Formula, System, Theory, Remark, Axial ⁹¹Zr hyperfine coupling b (A∥ = a + 2b) [MHz]
monoclinic zirconium(IV) oxide, "pair made of Si incorporated on the Zr sublattice and a native O interstitial, charge -1, spin 1/2, about C1 symmetry, nucleus: Zr with 8 O at 2.07 to 2.40 Å, 2.26 Å from the atom with the most spin", PBEsol on HSE06 geometries, this charge is never the stable one; the isotropic part lacks core polarization, 0.31